Within MACE-MPA-0 (machine-learned potential), a free-standing 2D crystal of ordered InTe$_{0.25}$S$_{0.75}$ is found to have a mixing enthalpy ΔH$_{mix}$ with respect to InS and InTe in the same 2D structure of 15.82 meV atom⁻¹.